Computed values

| crystal | symmetry | functional | result | measured |
|---|---|---|---|---|
| Be4GeS6 | I-42d | HSE | formation energy -0.94 eV atom⁻¹ | - |
| ZnSiN2 | I-42d | r²SCAN | r2SCAN-calculated ε$_{inf}$ 4.84 | - |
| Mg$_{2}$GaB | P-3m1 | r²SCAN | formation energy -0.10 eV atom⁻¹ | - |
| FeB-type YNi | - | r²SCAN | mean formation energy of a set of vacancies 1.67 eV | - |
| Fe$_{3}$Ni | P4/mmm | r²SCAN | largest atomic magnetic moment 3.02 μB; saturation magnetic polarisation J$_{s}$ 2.33 T; abs((N_↑ − N_↓)/(N_↑ + N_↓)) at E$_{F}$ 64 %; E(lowest non-FM order) − E(FM) 53 meV per magnetic atom | - |
| Ca$_{2}$Ir$_{2}$Al | Immm | r²SCAN | formation energy -0.68 eV atom⁻¹ | - |
| Hf$_{2}$Te$_{11}$ | C2/m | r2SCAN+D4 | modulus of elasticity in shear 12 GPa; Young's modulus of elasticity 31 GPa | - |
| cubic strontium tin oxide | Pm-3m | r²SCAN | calculated density 6.31 g/cm^3; energy relative to the most stable decomposition products 35 meV/atom; cohesive energy per atom 5.16 eV atom⁻¹ | SrSnO3 (orthorhombic, Pnma): density = 6.56 g/cm³ (powder, X-ray density) |
| Eu$_{2}$BeSi$_{3}$ | P6$_{3}$/mmc | r²SCAN | formation energy -0.51 eV atom⁻¹ | - |
| HfSe$_{5}$ | Cmcm | r2SCAN+D4 | calculated density 6.02 g/cm^3; energy relative to the most stable decomposition products 27 meV/atom; total DOS at the Fermi energy 0.00 per eV per atom | - |
| Ba$_{2}$PdGe$_{3}$ | P6/mmm | r²SCAN | formation energy -0.74 eV atom⁻¹ | - |
| Sn$_{2}$GeS$_{3}$ | Pnma | r2SCAN+rVV10 | average volume per atom 23.5 Å^3/atom | - |